DFT results

* Sr2AuO4 (I4/mmm), on the lattice of Sr2CuO4: r²SCAN DOS within ~0.2 eV of EF 0.084 states/eV per atom
* BaAlP2O8 (P-3m1): HSE lowest optical-branch frequency at the BZ center (negative for an imaginary mode) 76.37 1/cm
* cubic double perovskite Sr2AlNbO6: LDA calculated energy gap 3.04 eV
* AlGeSb (P-3m1): PET-OMAD-S (machine-learned potential) single-crystal elastic constant C44 23.50 GPa, polycrystalline Poisson's ratio ν (Hill average) 0.273, estimated Vickers hardness (empirical correlation) 3.968 GPa, longitudinal sound speed in the polycrystalline material 4.354 km/s, polycrystalline shear wave velocity 2.433 km/s, elastic Debye temperature θD 266.8 K
* TiMoRu (P4/nmm, No. 129): SevenNet-l3i5 (machine-learned potential) lowest optical-branch frequency at the BZ center (negative for an imaginary mode) 89.43 1/cm
* Cs3RbBr4 (Cmmm, No. 65): DD-RSH-CAM calculated energy gap 7.59 eV
* LaZrNi4Ga2 (P-6m2, No. 187): MACE-MPA-0 (machine-learned potential) (remark: without LO-TO splitting) highest optical phonon frequency at Γ 226 1/cm
* Cs2Cd3Zr2S8 (P-1, No. 2): DD-PBE0 calculated smallest direct gap 4.098 eV
* Sn3As4 (I-43d, No. 220): r²SCAN mass density 5.605 g/cm3, average nearest-neighbor distance ⟨dNN⟩ 2.649 angstrom, a-axis lattice constant 9.194 angstrom, mean distance d_avg of the 8 nearest atoms from the Sn site 3.294 angstrom
* Sr2ZnBiAs (Cmc21, No. 36): GGA-PBEsol volume per atom 30.0 A^3/atom
* NaK2TlBr4 (Cmmm, No. 65): LDA formation energy per atom -1.76 eV/atom
* L12 PdCu3 (Pm-3m): LDA (remark: without LO-TO splitting) highest optical phonon frequency at Γ 259 1/cm